Simulation summary

OFR2 gives RbAgCdS2 (P2/c) a directionally averaged hole effective mass (harmonic mean) of 0.968 mₑ.

vdW-DF gives NbMo (C2/m) a DOS within ~0.2 eV of EF of 0.682 states/eV per atom.

AM05 predicts that Ba2CaMoO6 (I4/m) (remark: doubtful: it includes the strain energy of another functional's geometry) has a formation energy of -2.80 eV/atom.

MACE-MPA-0 (machine-learned potential) gives Sn4Zn2S3Se3 (C2/m) (under 3 GPa pressure) a cell volume per atom of 22.6 Å3/atom.